Calculated properties

## hollandite-type manganese dioxide, temperature: 700, grain: 20
r2SCAN+U results
r2SCAN+U BTE 4ph share of heat-carrying phonon scattering at T = 700 K: 6.5 %
phonon mean free path at 50% cumulative lattice thermal conductivity at 700 K (BTE, r2SCAN+U): 42.0 nm